DFT results

Crystal	System	Theory	Remark	Result
dissociation of adsorbed Rh(hfac)(CO)2 into adsorbed Rh(CF3C(O)CC(CF3)O)(CO)2 and adsorbed H on Rh(111) carrying 2.5 preadsorbed CH3 per nm²	1.57 nm² cell, hfac: hexafluoroacetylacetonate	optB88-vdW//rev-vdW-DF2	the same calculation in rev-vdW-DF2 missed its lab check on clean surfaces' barriers; the search may have missed a lower arrangement of the layer	forward activation barrier from the adsorbed reactant 1.38 eV; transition-state energy referenced to the vapour-phase reactant -2.28 eV; ETS(covered) − ETS(clean), both relative to the gas phase -0.36 eV
the reaction MoOCl4* → MoOCl3* + Cl* on Mo(321) precovered with 7.2 CH3 per nm²	1.11 nm² cell	rev-vdW-DF2	this method missed its lab check on clean surfaces' barriers; the layer rearranges into a higher form than its reference, and a lower one may exist; the saddle has no imaginary mode on a rigid slab; the search may have missed a lower arrangement of the layer	forward activation barrier from the adsorbed reactant 0.30 eV